Computed values

Formula & System & Functional & Remark & Log10 of the zero-point-corrected reverse rate per second (at 125 °C) & Log10 of the zero-point-corrected reverse rate per second (at 400 °C) \\
\hline
normal O site near the interface of an amorphous Al₂O₃ film on amorphous InGaZnO₄ & 0.2 Å into the amorphous InGaZnO4 from interface 1, total charge +1, reaction: O-H → H on another O, sought towards the channel's middle & HSE06 + transition-state theory with a kT/h prefactor & one path at one site in one model; not checked against measurements & 10.4 & 11.7 \\